DFT results

Calculations on the Bi_Y defect in scheelite-type YVO4 (with 12.5% bismuth) with hybrid DFT (HSE06) yield a theoretical widest band gap in the vicinity of the Fermi level of 3.995 eV and a theoretical occupied-unoccupied gap of 3.995 eV. Experimentally, undoped YVO4 (I41/amd) has a band gap of 3.8 eV.

Calculations on a neutral Sn-on-Sr antisite (7-fold site) in Sr2SnS3Se (Ama2) (28-atom cell) with DFT-PBEsol yield a theoretical widest band gap in the vicinity of the Fermi level of 1.956 eV and a theoretical occupied-unoccupied gap of 1.956 eV.

With hybrid DFT (HSE06), we obtain for AgVF6 (R-3) (remark: doubtful: it relaxed to a cell whose proportions differ from the given one's by over 8%) a theoretical widest band gap in the vicinity of the Fermi level of 2.831 eV and a theoretical occupied-unoccupied gap of 2.831 eV.

With hybrid DFT (HSE06), we obtain for a neutral Ga-on-In antisite in CdInGaSe2Te2 (C2) (35-atom cell) a theoretical widest band gap in the vicinity of the Fermi level of 1.760 eV and a theoretical occupied-unoccupied gap of 1.760 eV.